Simulation summary

## L10 NiFe, -1.5% biaxial strain in the (100) plane
DFT (PBE) results
mean density of states in a window of roughly ±0.2 eV centred on E_F: 0.628 states/eV per atom
Fermi-surface average of v_F: 4.635 10⁵ m/s
near-E_F spin polarization: -25.36 %
largest on-site spin moment: 2.506 μB
experimental value: unstrained Fe0.5Ni0.5 (alloy, Fm-3m): ordered moment = 2.6 μB (for Fe, neutron diffraction and magnetometry)

## ScTaC2 in R-3m
DFT (PBEsol) results
mean density of states in a window of roughly ±0.2 eV centred on E_F: 0.149 states/eV per atom